Q: What does vdW-DF2 give for the (11-20) surface of SrCuAs in P-6m2 (6.2 Å film)?
A: The density of states within about 0.2 eV of the Fermi level is 0.187 states/eV per atom.

Task: estimate the HSE12s result for an InZn3Ag3(0001) slab in #176 (t_film = 9.3 Å) (remark: doubtful).
Answer: density of states within about 0.2 eV of the Fermi level 0.329 states/eV per atom

Q: What does r2SCAN+D3(BJ) give for a two-dimensional crystal of Nb2PdS3Se3 in #8 (thickness 1 layer)?
A: The density of states within about 0.2 eV of the Fermi level is 0.158 states/eV per atom.

Task: estimate the hybrid DFT (HSE06) result for a Ni5Fe(101) slab in #123 (t_film = 11.9 Å) (remark: doubtful: the cells may be in different spin or electronic states, so their differences needn't come from the stated change).
Answer: density of states within about 0.2 eV of the Fermi level 0.322 states/eV per atom and spin polarisation near the Fermi level -30.85 %

Q: What does optPBE-vdW give for a slab cut parallel to the (110) plane of AgYMg2 (ca. 7 Å thick, outermost magnesium exchanged for indium)?
A: The density of states within about 0.2 eV of the Fermi level is 0.628 states/eV per atom.

Q: What does DFT-PBEsol give for a slab cut parallel to the (010) plane of SnNiPd (ca. 9 Å thick, in the ordered crystal's own setting)?
A: The density of states within about 0.2 eV of the Fermi level is 0.601 states/eV per atom.

Q: What does DFT-PBEsol give for an AlMn2Cr(110) slab in #123 (t_film = 4.0 Å) (remark: doubtful)?
A: The density of states within about 0.2 eV of the Fermi level is 0.647 states/eV per atom, the spin polarisation near the Fermi level is -12.57 % and the largest spin moment on one atom is 2.281 μB.

Q: What does r2SCAN+D3(BJ)-ATM give for the (010) surface of V3Mo2Ru in Cmmm (19.2 Å film)?
A: The density of states within about 0.2 eV of the Fermi level is 0.660 states/eV per atom.